{"compound": "amorphous InGaZnO4 (cooled at 3 K/ps)", "system": "O atom (bonded to 1 Ga and 2 Zn; 3.94 Å from the defect) at interstitial H (charge -1; as a hydroxyl; nearest metals Zn at 2.5 Å, Ga at 2.7 Å, Ga at 2.8 Å, Zn at 2.8 Å and In at 2.9 Å)", "method": "HSE06 on r2SCAN geometries", "remark": "such values missed their lab check; a learned potential made the glass; metals trap two of the electrons, and in HSE06 such forms are almost never as stable as charge +1", "¹⁷O C_Q [MHz]": 5.31}